First-principles data

K5NaTe3 (space group P-62m), on the lattice of K5NaSe3; r²SCAN+D3(BJ); calculated minimum direct energy gap: 1.870 eV
InF$_3$ (space group Pm$\bar{3}$m), -1% biaxial strain in the (110) plane; GW (G0W0@PBE); calculated minimum direct energy gap: 7.756 eV; vs observed: unstrained InF3 (R-3c): band gap = 8.2 eV
zinc-blende ZnS (space group F$\bar{4}$3m); hybrid DFT (HSE06); calculated minimum direct energy gap: 3.170 eV; vs observed: band gap = 3.6 eV (β, 0 K)
Ga$_2$TeSe, 2D form, +0.5% biaxial strain in its plane; hybrid DFT (HSE06); calculated minimum direct energy gap: 1.979 eV
rutile TiO$_2$ (space group P4$_2$/mnm), +3% biaxial strain in the (110) plane, other dimensions held; vdW-DF2; calculated minimum direct energy gap: 1.576 eV; vs observed: unstrained TiO2 (rutile, P42/mnm): smallest direct gap = 3.2 eV
C (space group Fd-3m), at 6 GPa; GW (G0W0@PBE); calculated minimum direct energy gap: 7.397 eV; vs observed: C (diamond, Fd-3m) at ambient pressure: smallest direct gap = 7.5 eV (approximate)
Pb2SnTiO6 (space group Fm-3m); hybrid DFT (HSE06); calculated minimum direct energy gap: 4.117 eV
HfSi$_2$C$_3$ (space group P6$_3$mc), on the lattice of TiSi2C3; HSE03; calculated minimum direct energy gap: 1.478 eV